Calculated properties

## ordered In0.5Al0.5N (space group P3m1), uniaxially strained by +1% along [0001]
DFT-LDA results
energy relative to the unstrained cell: 1.180 meV/atom
uniaxial stress, positive in tension: 3.045 GPa

## TiVO4 (space group I-4m2), started as Imm2
r2SCAN meta-GGA results
remark: doubtful: it includes the strain energy of another functional's geometry
formation energy: -2.96 eV/atom

## ZrS2 (space group P42/nmc)
r2SCAN meta-GGA results
remark: doubtful: it includes the strain energy of another functional's geometry
energy relative to the P21/c structure: 171.1 meV/atom

## Rh3Si2 (space group P-3m1), (0001) in-plane biaxial strain of +1%
DFT (PBEsol) results
lowest optical phonon at the zone centre (negative if imaginary): 169.6 cm⁻¹

## Fe2Co5Ni (space group P4/mmm), uniaxially strained by +2% along [001]
DFT (PBEsol) results
volume: 10.6 Å³/atom

## Ga2AlSbAs2 (space group I-4m2)
DFT (PBEsol) results
shear modulus (Hill average): 36.82 GPa
Young's modulus (Hill average): 92.54 GPa
elastic constant C11: 121.0 GPa
elastic constant C12: 24.17 GPa
elastic constant C13: 46.23 GPa

## Au2BiAsO8 (space group C2)
DFT (PBE) results
hole mass (harmonic mean over directions): 4.180 m_e

## B2Te5 (space group I4/m)
PET-OMAD-S (machine-learned potential) results
shear modulus (Hill average): 27.56 GPa
Young's modulus (Hill average): 63.26 GPa
elastic constant C11: 64.74 GPa
elastic constant C12: -7.08 GPa
elastic constant C13: 15.54 GPa
elastic constant C33: 115.4 GPa

## CuGaTi2O6 (space group R3)
SevenNet-0 (machine-learned potential) results
elastic constant C44: 36.16 GPa
Poisson's ratio (Hill average): 0.357
longitudinal speed of sound in a polycrystal: 6.742 km/s
transverse speed of sound in a polycrystal: 3.181 km/s
elastic Debye temperature: 485.7 K

## Ni2Ti2As3F3 (space group R3)
DFT (PBE) results
volume: 19.6 Å³/atom

## rutile TiO2 (space group P42/mnm), -1% biaxial strain in the (001) plane
DFT (PBEsol) results
theoretical smallest direct gap: 1.824 eV
measured: unstrained TiO2 (rutile, P42/mnm): smallest direct gap 3.2 eV

## Cd4HgS5 (space group Imm2)
DFT (PBEsol) results
longest distance from S to its first shell of neighbours: 2.543 Å